Computed values

At the PBEsol+SOC level, rock-salt LaN (+3% (001) biaxial strain) shows a computed electronic band gap of 0.0 eV.
According to LAK, HfCoNi2Si4 in Pm (+2% uniaxial deformation along [100]) has a computed electronic band gap of 0.0 eV.